Calculated properties

| Formula | Symmetry | System | Method | Remark | Result |
|---|---|---|---|---|---|
| SiH2I2 adsorbed on Si-terminated C54-TiSi2(111) precovered with 3.7 N(CH3)2 per nm² | - | 1.36 nm² cell | optB88-vdW//rev-vdW-DF2 | the same calculation in rev-vdW-DF2 missed its lab check on clean surfaces; it may split as it lands | surface binding energy of the adsorbate, E_b (negative if bound) -0.59 eV |
| post-reaction complex for the gas-phase ligand metathesis SiBr3CH3 + Al(CH3)3 → SiBr2(CH3)2 + Al(CH3)2Br | - | in the singlet electronic state | ωB97X-D3(BJ) | - | Si–Br distance (bond broken in the reaction) 3.92 angstrom; Si-Br MBO (bond broken on reaction) 0.03; Al–C distance (bond broken in the reaction) 4.00 angstrom; Al-C MBO (bond broken on reaction) 0.00; Si–C separation for the bond created by the reaction 1.84 angstrom; silicon-carbon bond order from Mayer analysis for the bond that the reaction forms 1.20 |
| wurtzite GaN | No. 186 | Cd_Ga–Mn_Ga pair, charge 0, spin 3/2, about Cs symmetry, nucleus: Ga with 4 N at 1.93 to 2.00 Å, 3.17 Å from the atom with the most spin | r2SCAN on HSE06 geometries | - | C_Q(⁶⁹Ga) 16.4 MHz; net unpaired spin inside the atomic Voronoi polyhedron 0.006 electrons |
| aqueous Ge–O bond hydrolysis in the SiGe oxide cluster model Ge(OH)3-OSiH3 | - | extra explicit H2O: 2, medium: pure water, mechanism: associative | PBE0-D3(BJ)/SMD//B3LYP-D4 | this method missed its lab check; in ωB97M-V/SMD it lies below a neighboring minimum, so is no barrier from that side | G(TS1) − G(separated reactants) for Ge–O formation at 25 °C 27.2 kJ/mol; ΔG(separated reactants → TS2) at 25 °C with 2 H transfers in TS2 52.9 kJ/mol; ΔG(TS4) vs. separated reactants (Ge–O cleavage, 25 °C) 45.5 kJ/mol |
| amorphous Ga2O3 | - | metal with a share of the trapped electrons at interstitial H (charge -1; with two electrons trapped on metals) | LAK on r2SCAN geometries | such values missed their lab check; a learned potential made the glass; some sites may ionize in a larger cell; most sites include a lasting rearrangement of the glass | ⁷¹Ga nuclear quadrupole coupling constant C_Q (mean absolute value, 60 sites with Ga in that position) 26.7 MHz; smallest magnitude of the ⁷¹Ga quadrupole coupling constant C_Q over 60 sites where the metal is Ga 10.1 MHz; largest absolute ⁷¹Ga NQCC (C_Q) across 60 sites where that atom is Ga 47.6 MHz; std. dev. (1σ) of abs(C_Q) for ⁷¹Ga over 60 sites where the atom is Ga 6.4 MHz; mean absolute quadrupolar coupling constant C_Q (e²qQ/h) of ⁷¹Ga over the 45 sites with 3 O neighbours 26.9 MHz; mean absolute quadrupolar coupling constant C_Q (e²qQ/h) of ⁷¹Ga over the 14 sites with 4 O neighbours 24.4 MHz |
| hydroxylated (101) face of α-cristobalite SiO2 with 4.9 OH nm⁻² present as single silanols | - | band of the O-H stretch of hydrogen-bonded OH bonded to La and Si (one mode per cell) at the reacting site after the step La-O-H* + HfCl4 → La-O-HfCl3* + HCl (earlier: LaCp3 binds at O-H and loses Cp as CpH, then H2O replaces the grafted group's Cp with OH, releasing CpH (twice)), slab model with a cell area of 1.6 nm² | r2SCAN+rVV10 | the product may have lower forms | mean bond distance of the stretching bonds 0.998 angstrom; k_∥ (Cartesian, interatomic, along the bond) 34.2 eV/Å²; H-bond length d(H···O) 1.71 angstrom |
| gas-phase ligand exchange Sc(MeCp)3 + AlCl3 → Sc(MeCp)2Cl + Al(MeCp)Cl2 | - | - | transition-state theory with Eckart tunneling on PBE0-D3(BJ)//ωB97X-D3(BJ) | not checked against measurements; in ωB97M-V at 300 °C it's limited by collisions, so only an upper bound; overstated, as the saddle lies below the reactants | log10 of the high-pressure-limit rate constant (cm³ molecule⁻¹ s⁻¹) at 100 °C -9.6; log10 of the high-pressure-limit rate constant (cm³ molecule⁻¹ s⁻¹) at 200 °C -9.6; log10 of the high-pressure-limit rate constant (cm³ molecule⁻¹ s⁻¹) at 300 °C -9.5; log10 of the high-pressure-limit rate constant (cm³ molecule⁻¹ s⁻¹) at 400 °C -9.6 |
| amorphous In-Zn oxide (In:Zn = 2:1) | - | In atom (neighbours O at 2.10, 2.19, 2.21 and 2.28 Å; H at 1.81 Å; nearest metal In at 3.02 Å; 1.81 Å from the defect) at an O vacancy holding two H (charge 0; as two H on metals; the missing O was bonded to 4 In; nearest metals In at 2.1 Å, In at 2.3 Å, In at 2.4 Å, In at 2.8 Å and Zn at 3.7 Å) | r2SCAN | not checked against measurements; a learned potential made the glass; with the core hole its sign may differ | initial-state chemical shift of the In 1s binding energy from its mean in the defect-free film 0.38 eV; initial-state indium 1s core-electron binding energy minus that of the same atom without the defect 0.03 eV |
| Al,Ta co-doped antipolar orthorhombic Pbca Hf0.5Zr0.5O2 with 6.25% Al and 6.25% Ta on the cation sites | - | epitaxially strained to the (001) plane of the polar phase at +2% biaxial strain, in its own lowest-energy orientation, single Hf14Zr14Al2Ta2O64 SQS | r2SCAN+rVV10 | - | ECN(Ta) 6.7; d_mean(Ta), bond length 2.056 angstrom; ECN(O) 3.3; d_mean(O), bond length 2.128 angstrom |
| Si2Cl6 adsorbed on Ni-terminated δ-Ni2Si(100) (axes b < a < c) precovered with 3.8 Cl per nm² | - | 1.05 nm² cell | rev-vdW-DF2 | the layer rearranges into a higher form than its reference, and a lower one may exist | nearest-neighbour Cl_ads–Ni_surf distance 2.31 angstrom; d_max(Cl-Si) within the adsorbate 2.10 angstrom; intramolecular Si–Si bond length of the adsorbed species 2.35 angstrom |
| AlAs | F-43m | recoiling As atom, bonded to 4 Al, 144-atom cell at 0 K, kicked along [0.32 -0.48 1], 26° from pointing at a bonded neighbour, on a line that passes 1.1 Å from the Al atom 2.2 Å ahead | r2SCAN molecular dynamics | - | maximum PKA displacement at a recoil energy of 18.8 eV 4.10 angstrom; maximum PKA displacement at a recoil energy of 20.6 eV 4.47 angstrom |
| the gas-phase ligand exchange SiBr4 + GeH4 → SiHBr3 + GeH3Br | - | - | ωB97X-D3(BJ) | - | entropy of the singlet transition state relative to the separated reactants at 298 K and 1 bar -133.4 J/(mol K); ZPE correction to the singlet barrier height measured from the isolated reactants 5.7 kJ/mol |
| amorphous In-Ga mixed oxide with a molar In-to-Ga ratio of 1:1 | - | Ga atom (neighbours O at 1.82, 1.85 and 1.91 Å; H at 1.60 Å; nearest metal In at 2.94 Å; 1.6 Å from the defect) at an O vacancy holding one H (charge 0; as H on metal; the missing O was bonded to 1 In and 2 Ga; nearest metals Ga at 2.0 Å, Ga at 2.3 Å, In at 2.4 Å, In at 2.7 Å and In at 3.5 Å) | r2SCAN | a learned potential made the glass; this form is never the stable one in HSE06 | local s spin magnetization inside the PAW sphere 0.007 electrons; spin-up minus spin-down p occupancy of the atom's PAW sphere 0.010 electrons; d-projected spin population within the atomic PAW sphere 0.003 electrons |
| HfZrO4 | No. 7 | Ta_Hf–Y_Hf pair, polar orthorhombic phase, Hf and Zr in alternate (001) planes, charge 0, atom: Y with 7 O at 2.15 to 2.35 Å, part of the defect | r2SCAN | - | net Bader charge on Y in the ground state 2.24 e |
| Ru solute at a symmetric Σ11 (332)/[1-10] tilt boundary in BCC Mo | - | dopant on Mo site, 1.07 dopant atoms/nm² | PBEsol + Landauer transport | the same calculation in r2SCAN missed its lab check on pure metals' clean boundaries; may not be converged | added area-specific resistance vs. the undoped boundary -0.040 fΩ m²; specific resistance 0.846 fΩ m²; mean electron reflectivity 51.3 %; specific Landauer conductance (per unit area) 0.6069 ×10¹⁵ S/m² |
| amorphous mixed oxide of indium, gallium and zinc in the atomic proportions 5:1:3 | - | O atom (bonded to 1 In, 1 Ga and 2 Zn at 1.86 to 2.16 Å), melt-quench model no. 5, without defects | r2SCAN with semicore states | such values missed their lab check; a learned potential made the glass | C_Q(¹⁷O) -2.07 MHz |